Calculated properties

Within r2SCAN meta-GGA, orthorhombic Y3GeN [Cmcm] is found to have a ΔH_f of -1.20 eV/atom. Experimentally, InN (P63mc) has a formation enthalpy of -4.6 kcal/mol (wurtzite, 298 K). Within r2SCAN meta-GGA, wurtzite InN [P63mc] is found to have a ΔH_f of -0.10 eV/atom.